Computed values

Formula; Symmetry; System; Method; Volume per atom [Å³ per atom]
WTeO6; R-3; -; r²SCAN+U; 12.1
cesium bismuth oxide (CsBiO3); R-3; -; r²SCAN; 20.3
beryllium gallium aluminum oxide (BeGaAlO4); Imma; -; r²SCAN; 8.6
intermetallic Ir2Ga; P2/m; NM calculation; r²SCAN; 14.1